First-principles data

| Formula | Symmetry | Case | Method | Remark | Surface formation energy [J/m2] |
|---|---|---|---|---|---|
| NaPSe3 | P-1 | (100) surface, 11.8 Å film | DFT-HSE06 | - | 0.1 |
| CuAu₃ | R3̄m | (112̄0) surface plane, 8.5 Å slab | r2SCAN+SOC | doubtful: it includes the strain energy of another functional's geometry | 1.2 |
| IrHf₂ | I4/mmm | (100) surface plane, 4.9 Å slab | PET-OMAD-S (machine-learned potential) | - | 2.6 |
| Cu₂Ni₃Co | P4mm | (110) surface plane, 5.2 Å slab | DFT-r2SCAN | - | 2.2 |
| VZr₂C | P6₃/mmc | (101̄0) surface plane, 11.1 Å slab | DFT-r2SCAN | doubtful: the cell, or its vacuum, may be too small for this result | 1.5 |
| SnPb₂SSe₂ | Imm2 | (100) surface plane, 4.2 Å slab | DFT-HSE06 | - | 0.1 |
| CsIF | I4/mmm | (110) surface plane, 9.3 Å slab | SevenNet-l3i5+D3(BJ) (machine-learned potential) | - | 0.2 |
| LaScPt2Zn | I-4m2 | (100) surface, 6.1 Å film | DFT-HSE06 | doubtful: it includes the strain energy of another functional's geometry | 1.2 |